First-principles data

DFT-PBEsol run on C1 Si6 Sn1 (Cm, monoclinic) finished: B_0 = 97 GPa
DD-r²SCANH run on Al4 As5 B1 (R3m, rhombohedral) finished: calculated band gap E_g = 1.2 eV